AlBAsSb [Pmm2], +1.5% uniaxial strain along [001] by BEEF-vdW => DOS near E$_F$ (about ±0.2 eV) 0.066 states/eV per atom, energy relative to the unstrained structure 1.713 meV atom⁻¹, uniaxial stress (+ tensile, − compressive) 1.727 GPa
NiPdSn [I4/mmm] by DFT-LDA => DOS near E$_F$ (about ±0.2 eV) 0.671 states/eV per atom
Pt2Zn4AlSi [P-6m2] by DFT (PBEsol) => DOS near E$_F$ (about ±0.2 eV) 0.159 states/eV per atom, polycrystalline shear modulus in the Voigt-Reuss-Hill approximation 53.70 GPa, Young's modulus E in the Hill approximation 143.3 GPa, elastic stiffness constant C$_{11}$ 257.6 GPa, elastic stiffness constant C$_{12}$ 147.4 GPa, elastic stiffness constant C$_{13}$ 57.48 GPa
Ba1 Ga2 Ni1 Rh1 [I$\bar{4}$m2] by DFT (PBEsol) => DOS near E$_F$ (about ±0.2 eV) 0.393 states/eV per atom, polycrystalline shear modulus in the Voigt-Reuss-Hill approximation 30.13 GPa, Young's modulus E in the Hill approximation 77.42 GPa, elastic stiffness constant C$_{11}$ 102.2 GPa, elastic stiffness constant C$_{12}$ 61.54 GPa, elastic stiffness constant C$_{13}$ 45.91 GPa
Au5 Mn1 [P$\bar{6}$2m], under +6.75% shear between [0001] and [1$\bar{1}$00] by r2SCAN+rVV10 => DOS near E$_F$ (about ±0.2 eV) 0.333 states/eV per atom, spin polarisation near the Fermi level -19.78 %, maximum site-projected spin moment 4.394 Bohr magnetons, energy relative to the unstrained structure 6.862 meV atom⁻¹, shear stress 1.883 GPa
Al2 Ir1 [Fm$\bar{3}$m] by N12-SX => DOS near E$_F$ (about ±0.2 eV) 0.334 states/eV per atom, average electron speed at the Fermi level 10.92 10⁵ m/s
V2Ru3Zn [P4/mmm], -1.6% uniaxial strain along [001] by r2SCAN meta-GGA => DOS near E$_F$ (about ±0.2 eV) 0.629 states/eV per atom, energy relative to the unstrained structure 2.904 meV atom⁻¹, uniaxial stress (+ tensile, − compressive) -4.367 GPa
La1 N2 Ti1 [R$\bar{3}$m] by WC => DOS near E$_F$ (about ±0.2 eV) 0.315 states/eV per atom, average electron speed at the Fermi level 6.098 10⁵ m/s